Within DFT (r2SCAN), CrMo2WPt4Pd4 in Pmm2 (remark: doubtful: it includes the strain energy of another functional's geometry) is found to have an energy of mixing ΔE_mix (reference states: MoWPt2Pd2 and CrMoPt2Pd2, both in space group Pmm2) of -51.35 meV per atom.